isolated neutral Zr–Sn atom pair, lowest electronic state found, relative to the separated-atom limit
functional: scalar-relativistic Hartree-Fock
remark: not checked against measurements
pair interaction energy at an interatomic distance of 2.2 Å: 2.018 eV
pair interaction energy at an interatomic distance of 2.4 Å: 0.364 eV

polar Pca2₁ ZrO₂ with cation-site fractions of 12.5% Y and 6.25% Mo, zero stress, single Zr₂₆Y₄Mo₂O₆₄ SQS, single domain, axis 1 ∥ long axis, axis 3 ∥ P (fluorite reference)
functional: PBEsol
remark: not checked against measurements; uncertain, as one strain is very soft
piezoelectric coefficient d33: -3.2 pm/V
piezoelectric coefficient d31: -4.6 pm/V
piezoelectric coefficient d32: -3.1 pm/V
piezoelectric coefficient d15: -4.6 pm/V
piezoelectric coefficient d24: 10.3 pm/V

gas-phase reaction AlH2(NiPr2) → AlH2 + NiPr2
functional: r2SCAN-D4//PBE0-D3(BJ)
remark: not checked against measurements
bond dissociation enthalpy, ΔH_298: 360.4 kJ mol⁻¹

HfO₂ in non-crystalline form, reaction Hf-O + HCl → Hf-Cl + H-O of one molecule with one Hf-O bond, one bond selected for low ETS, r = 2.21 Å, CN(attacked Hf) = 7 O, CN(leaving O) = 3 Hf, θ(Hf–O–Hf) = 93° and 122° relative to the bond
functional: r2SCAN+rVV10
remark: a learned potential made the glass; the molecule falls apart with no barrier; the attacked bond doesn't fully break
calculated Γ–Γ gap of the periodic cell in the product configuration: 4.04 eV

the reaction MoO2(CH3)I* + H* → MoO2I* + CH4* on Mo(110)
functional: optB88-vdW//rev-vdW-DF2
remark: this method puts whole depositions too far uphill; a bond is so stretched that an adsorbate may be little more than its pieces
reaction energy with each species adsorbed separately: 0.10 eV

rutile (TiO₂), B-on-Ti substitution, under the most favourable growth conditions for the dopant, Δμ_B = -4.7 eV and Δμ_Ti = -7.76 eV relative to the elemental phases
functional: r2SCAN with HSE06 band edges
remark: not checked against measurements
defect formation energy of the +3 charge state for EF at the valence band edge: -0.02 eV
defect formation energy of the +2 charge state for EF at the valence band edge: 0.80 eV
defect formation energy of the +1 charge state for EF at the valence band edge: 2.37 eV
defect formation energy of the -1 charge state for EF at the valence band edge: 3.01 eV
ΔHf (EF = E_VBM + Eg/2): 1.32 eV

α-cristobalite SiO2(101) with 4.9 single silanols per nm², C atom (in C8H12Ir; bonded to H, 2 C and Ir; one of 4 alike) of the adsorbed product of the step O-H* + Ir(EtCp)(cod) → O-Ir(cod)* + EtCpH (cod = 1,5-cyclooctadiene), coverage 0.61 per nm²
functional: r2SCAN+rVV10
remark: the product may have lower forms
C–H bond length: 1.09 angstrom
shortest C-C bond distance: 1.42 angstrom
length of the longest carbon–carbon bond: 1.51 angstrom
C–Ir bond length: 2.07 angstrom
height above the topmost non-hydrogen atom of the adsorbate-free surface: 2.3 angstrom

N_O in a-InGaZnO₄ (cooling rate 270 K/ps), O site, d(O–Ga) = 1.90, 2.04 Å and d(O–In) = 2.12, 2.30 Å in the pristine structure
functional: r²SCAN
remark: a learned potential made the glass; not checked against measurements, and a related check on crystals missed; a single hole may be bound too weakly; one site in one model
effective electron–electron correlation energy U: -0.41 eV

amorphous Si3N4 with 4.3 NH2 and 4.3 NH per nm², surface N atom (bonded to 2 H and Si, and to Mg of the adsorbate; 0.8 Å below the adsorbate-free surface's top heavy atom; one of 2 alike) beside intact adsorbed MgCp2, coverage 0.86 per nm²
functional: r2SCAN on r2SCAN+rVV10 geometries
remark: one small patch, and a learned potential made the glass; the surface is metastable, as it has a lower form; partly dissociated, with a bond stretched by over 18%
N Bader charge (ground state): -1.69 e
final-state partial charge on N from Bader analysis, including the charge of the core hole: -1.47 e
spread of the N 1s initial-state shifts across like atoms (highest minus lowest): 0.09 eV

Σ37 (750)[001] symmetric tilt grain boundary in fcc Cu
functional: LAK + Landauer transport
remark: the same calculation in r2SCAN missed its lab check
specific resistance: 0.0964 fΩ m²
average electron reflection coefficient: 10.1 %
Landauer conductance divided by cross-sectional area: 1.048 ×10¹⁵ S/m²

clean α-Al₂O₃(0001) slab, Mo atom (bonded to O and 4 Cl, and to O of the surface) of intact adsorbed MoOCl4, 0.73 nm⁻² coverage
functional: r2SCAN+rVV10
remark: partly dissociated, with a bond stretched by over 18%; a bond of the surface opens
Mo–O bond length: 1.72 angstrom
smallest bonded Mo–Cl distance: 2.26 angstrom
Mo-Cl bond length (max): 2.85 angstrom
adsorbate–substrate bond distance d(Mo–O): 1.79 angstrom
height above the topmost non-hydrogen atom of the adsorbate-free surface: 2.5 angstrom

3C-SiC, O-on-C substitution next to an O-on-C substitution, global-minimum configuration found for each charge state
functional: r²SCAN
remark: the pair may not be bound; not checked against measurements
relaxation volume of the defect with charge +4, electron chemical potential at the VBM: -0.1 Å³
Ω_rel for q = +4 with EF at the conduction-band minimum: -1.9 Å³
lower bound over defect orientations of the formation energy change per unit tensile biaxial strain in the (001) plane, charge +4, Fermi level at VBM: -14 meV/%
maximum dE_f/dε over defect orientations for biaxial tensile strain in the (001) plane, q = +4, EF at the VBM: 11 meV/%
rate of change of the formation energy with uniaxial-stress tensile strain along [110], q = +4, Fermi energy at the valence band edge, lowest value over orientations: -31 meV/%
formation energy change per unit tensile strain under [110] uniaxial stress, highest value over orientations, q = +4, EF at the valence band maximum: 16 meV/%